HSE06 gives Bi$_{3}$O$_{4}$HS (P2$_{1}$/m) a calculated direct gap E$_{g}$^dir of 2.32 eV.